Computed values

monoclinic zirconium(IV) oxide, germanium–gallium complex (GeZr–GaZr), charge -3, atom: Ge with 3 O at 1.94 to 2.02 Å, part of the defect
functional: r²SCAN
ground-state Bader charge of Ge: 1.40 e

4H-carborundum (P63mc, #186), germanium–beryllium complex (GeSi–BeSi), 4H polytype, charge -2, on the Si site with 4 C at 1.89 to 1.90 Å, atom: Ge with 4 C at 1.91 to 1.98 Å, part of the defect
functional: r²SCAN
ground-state Bader charge of Ge: 1.49 e

diamond-cubic Ge (Fd-3m), S on Ge's site next to interstitial F, at the measured lattice, charge -1
functional: r²SCAN
Bader charge on a single Ge atom at 2.4 Å from the defect centre, the lower of 2 distinct values there: 0.22 e
Ge QTAIM charge (single atom, 2.4 Å from the defect centre, higher-valued of 2 site types there): 0.53 e
average partial charge from Bader analysis of 2 germanium atoms 2.8 Å away from the defect center: 0.30 e
Bader charge on a single Ge atom at 3.5 Å from the defect centre: 0.05 e
average partial charge from Bader analysis of 2 germanium atoms 3.8 Å away from the defect center: 0.00 e
average partial charge from Bader analysis of 2 germanium atoms 3.9 Å away from the defect center: 0.01 e

Cl:Si0.5Ge0.5(100)-(2×1) with both atoms of every dimer singly Cl-terminated, surface Ge atom (bonded to H and 3 Si; 2.0 Å below the adsorbate-free surface's top heavy atom) beside reacted trisilylamine (split into ClH8NSi3 (with Cl from the slab, with no bond to the surface) and H (on Ge)), surface coverage 0.82 nm⁻²
functional: r²SCAN on r²SCAN+rVV10 geometries
remark: one random arrangement of the alloy; other products may be lower
ground-state Bader charge of Ge: 0.07 e
Bader charge on core-ionised Ge, counting the hole's positive charge: -0.56 e

NbC (Fm-3m), Ge migration by the interstitial mechanism
functional: r²SCAN
QB(Ge, TS) from Bader charge analysis: 0.76 e
magnetic moment of Ge at the transition state: 0 μ_B
relaxation volume at the saddle point: 23.0 Å³
d_min(Ge-C) at the TS: 1.83 Å
d_min(Ge-Nb) at the TS: 2.21 Å

bare monoclinic HfO2(-111), Ge atom (in Cl3Ge; bonded to 3 Cl, and to O of the surface) of reacted GeCl4 (split into Cl3Ge (on Hf and O) and Cl (on Hf)), coverage 0.76 per nm²
functional: r²SCAN on r²SCAN+rVV10 geometries
remark: other products may be lower
ground-state Bader charge of Ge: 2.07 e

clean wz-ZnO(10-10) surface, Ge atom (in GeH3; bonded to 3 H, and to O of the surface) of reacted GeH4 (split into GeH3 (on O) and H (on Zn)), surface coverage 0.75 nm⁻²
functional: r²SCAN on r²SCAN+rVV10 geometries
remark: other products may be lower
ground-state Bader charge of Ge: 1.58 e
Bader charge on core-ionised Ge, counting the hole's positive charge: 1.63 e
gain in QTAIM electron population of the adsorbate due to the core hole (exaggerates the charge transfer): 0.38

HfC (Fm-3m), Ge migration by the vacancy mechanism, on C's site, paired with a vacancy of C
functional: r²SCAN
QB(Ge, TS) from Bader charge analysis: -0.81 e
magnetic moment of Ge at the transition state: 0 μ_B
relaxation volume at the saddle point: 21.1 Å³
d_min(Ge-C) at the TS: 1.94 Å
d_min(Ge-Hf) at the TS: 2.50 Å